Computed values

Ti$_{5}$MoN$_{6}$ [P$\bar{6}$2m, hexagonal], lattice parameters set to W$_{5}$MoN$_{6}$ values / PBEsol / magnetic moment per atom: 0.23 μB/atom
Ca$_{2}$MnNi$_{2}$ [C2/m, monoclinic] / PBEsol / magnetic moment per atom: 0.00 μB/atom
VZrPtS6 [P3m1] / rVV10+SOC / magnetic moment per atom: 0.12 μB/atom
NaBVO4 [I-4] / PBEsol / magnetic moment per atom: 0.14 μB/atom
L12 Pt3Ni [Pm-3m] / PBEsol (remark: doubtful) / magnetic moment per atom: 0.32 μB/atom
ZrCo$_{2}$Sb$_{2}$ [I4/mmm, tetragonal] / LDA / magnetic moment per atom: 0.24 μB/atom
CaMnSn [P4/nmm] / v2-sregTM (remark: not the ground state) / magnetic moment per atom: 1.40 μB/atom
MoRuIrO$_{6}$ [P3m1, trigonal] / HSE12s / magnetic moment per atom: 0.16 μB/atom
PrAlO3 [R-3c] / r²SCAN / magnetic moment per atom: 0.40 μB/atom
Gd3ZrO [P-4m2] / HSE06 / magnetic moment per atom: 0.00 μB/atom
Mg$_{2}$CoAg [P4/mmm, tetragonal], lattice parameters set to Mg$_{2}$PtAg values / PBEsol / magnetic moment per atom: 0.06 μB/atom
Co$_{2}$AgAl$_{2}$ [Cm, monoclinic] / optB86b-vdW / magnetic moment per atom: 0.30 μB/atom
ScRuCo$_{2}$C [P4/mmm, tetragonal], +2% equibiaxial strain in (001), other strain components zero / PBEsol / magnetic moment per atom: 0.19 μB/atom
MnMoF$_{6}$ [R$\bar{3}$, rhombohedral] / PBEsol+SOC / magnetic moment per atom: 0.87 μB/atom
ReRhCoSi [F-43m] / OFR2 / magnetic moment per atom: 0.46 μB/atom
Mn$_{2}$CrSn [F$\bar{4}$3m, cubic] / HSE06 / magnetic moment per atom: 3.28 μB/atom